Computed values

Pd2In3 [P-3m1] by r2SCAN (remark: not checked against measurements) → (ħω_p,a)² 38.6 eV², c-axis Drude plasma energy squared 23.8 eV²
CsCl-type MgRh [No. 221] by r2SCAN (remark: not checked against measurements) → squared Drude plasma energy 51.9 eV²